Computed values

NbV₃O₁₀ in Pm; MACE-MPA-0+D3(BJ) (machine-learned potential); shear modulus (Hill average): 36.94 GPa; Young's modulus (Hill average): 96.04 GPa; Poisson's ratio (Hill average): 0.300